diamond cubic Si, Re in an interstitial position (Re_i), charge 0, spin 1/2, about D2 symmetry, nucleus: Si with 4 Si at 2.35 to 2.36 Å, 4.5 Å from the atom with the most spin, mean of 4 alike, the lower in isotropic coupling's size of 2 such by r²SCAN on HSE06 geometries (remark: sensitive to the k-mesh) → Voronoi spin population of the atom 0.005 electrons
monoclinic HfO2, Ni in an interstitial position (Ni_i), charge +1, spin 1/2, about Ci symmetry, nucleus: Hf with 7 O at 2.05 to 2.22 Å, 2.93 Å from the atom with the most spin, mean of 2 alike by DD-PBE0 on HSE06 geometries → Voronoi spin population of the atom -0.002 electrons
quartz (SiO2) (space group P3221, No. 154), N–Sn complex (N_O–Sn_Si), charge 0, spin 1/2, about C1 symmetry, nucleus: Si with 3 O at 1.60 to 1.62 Å and 1 N at 1.71 Å, 1.71 Å from the atom with the most spin by PBEsol on HSE06 geometries → Voronoi spin population of the atom 0.007 electrons
beta-Si3N4 (space group P63/m, No. 176), Fe-on-Si substitution (Fe_Si), charge -2, spin 2, about Cs symmetry, nucleus: Si with 4 N at 1.65 to 1.75 Å, 3.08 Å from the atom with the most spin by DFT-HSE06 → Voronoi spin population of the atom 0.011 electrons, Np↑ − Np↓ in the atom's PAW sphere 0.003 electrons, atomic d spin population ρd (PAW sphere) 0.004 electrons
4H-SiC, Fe-on-Si substitution (Fe_Si), 4H polytype, charge +2, spin 1, on the hexagonal site of Si, about C3v symmetry, nucleus: Si with 4 C at 1.88 to 1.89 Å, 5.33 Å from the atom with the most spin, mean of 9 alike by DFT-HSE06 (remark: may be spin-contaminated) → Voronoi spin population of the atom 0.001 electrons, Np↑ − Np↓ in the atom's PAW sphere 0.001 electrons